DFT results

Calculations on an N dangling bond (backed by two Al and one Ga) near the interface of Si3N4 on the polar faces of Al0.25Ga0.75N (0.8 Å into the Al0.25Ga0.75N from interface 2, the N face, (000-1), of Al0.25Ga0.75N against Si3N4, total charge 0, reaction: N• + H2 → N-H + H) with RPBE (remark: one path at one site in one model; the released atom ends up bonded, not free; the start is hardly a minimum; the H2 is bound to the site; no saddle lies above both ends; not checked against measurements) yield a forward barrier of 0.00 eV.
With B3LYP-D4/C-PCM with no outer waters, we obtain for aqueous [MoO2(C2H3O2)(C2H4O2)(OH)(H2O)] (distorted octahedral, singlet, ligand bound by 2 carboxyl O, protonated at carboxyl O; ligand, in any protonation state: acetate) a shortest bond length from Mo to the ligand's carboxyl O of 2.007 Å, a longest bond length from Mo to the ligand's carboxyl O of 2.347 Å, a bond length from Mo to oxo of 1.695 Å, a bond length from Mo to hydroxide of 1.953 Å and a bond length from Mo to water of 2.336 Å.
With DFT-HSE06, we obtain for F on Se's site in 2H-MoSe2 (P63/mmc) a distance from the F atom to its nearest neighbour, Mo (charge 0) of 2.14 Å and a displacement of the F atom from the lattice site (charge 0) of 0.47 Å.
With r2SCAN+rVV10, we obtain for an inhibitor layer of butanethiol (bound by BuSH → C4H9S* + ½ H2) on bare Cu(110) (1.08 nm² cell, 0.9 molecules per nm²) a mean length of the S-Cu bonds to the surface of 2.23 Å, a mean Bader charge of a molecule's largest adsorbed fragment of -0.38 e and a change in the cell's dipole moment from the uninhibited surface (positive if its positive end points outward) of 0.24 e Å.
With ωB97M-V//ωB97X-D3(BJ), we obtain for the gas-phase dissociation 1-C4H8⁺ → allyl + CH3⁺ (parent molecule: 1-butene, allyl: allyl radical) (remark: not checked against measurements) a dissociation energy at 0 K of 3.62 eV.
Calculations on CCHCHCHC* + O* → CCHCHCC* + OH* on Ir(211) with optB88-vdW//rev-vdW-DF2 (remark: the same calculation in rev-vdW-DF2 missed its lab check) yield an activation barrier from the separately adsorbed reactants of 1.77 eV.
With r2SCAN with HSE06 band edges, we obtain for P on O's site in HfZrO4 (P21) (an ordered alloy, on the 2a site with 2 Zr + 1 Hf + 1 O neighbours at a mean 2.21 Å, in the growth that favours it most, with chemical potentials relative to the elements of 0 eV for P and -3.99 eV for O) (remark: an unsure finite-size correction; not checked against measurements) a formation energy with Fermi level at valence band top (charge +5) of -9.24 eV and a formation energy with Fermi level at valence band top (charge +4) of -6.08 eV.
Calculations on a carbon interstitial (C_i) in α-Co (in the lowest form on its migration path) with RPBE yield a local moment on the solute of -0.1 μB and a change in the total moment from the defect of -1.8 μB.